Simulation summary

tetragonal Ba2Cu3AuAs4 (P-4m2) by DFT (r2SCAN) => minimum Cu–As interatomic distance 2.53 Å, minimum Au–As interatomic distance 2.65 Å, minimum Ba–As interatomic distance 3.39 Å
TbYO2Te (P21/m) by DFT (r2SCAN) => minimum Y–O interatomic distance 2.22 Å, minimum Tb–O interatomic distance 2.25 Å, minimum Tb–Te interatomic distance 3.17 Å
Yb5Cu2Cd (I4/mcm) by DFT (r2SCAN) => nearest-neighbour spacing d(Cu–Cu) 2.57 Å, minimum Yb–Cu interatomic distance 2.95 Å, minimum Yb–Cd interatomic distance 3.26 Å
orthorhombic NiIr3Si2 (Pmc21) by DFT (r2SCAN) => minimum Ir–Si interatomic distance 2.35 Å, minimum Ni–Si interatomic distance 2.46 Å
Rb2Cu2ZrTe4 (C222) by r²SCAN+rVV10 => minimum Cu–Te interatomic distance 2.66 Å, minimum Zr–Te interatomic distance 2.73 Å, minimum Rb–Te interatomic distance 3.73 Å
Zr3SnN (Cmcm) by DFT (r2SCAN) => minimum Zr–N interatomic distance 2.28 Å, minimum Zr–Sn interatomic distance 2.97 Å
rhombohedral Pd2AuSi4 (R-3m) by DFT (r2SCAN) => minimum Pd–Si interatomic distance 2.43 Å, minimum Au–Si interatomic distance 2.65 Å
monoclinic Ca2Pt2In3 (C2/m) by DFT (r2SCAN) => minimum Pt–In interatomic distance 2.74 Å, minimum Ca–Pt interatomic distance 3.01 Å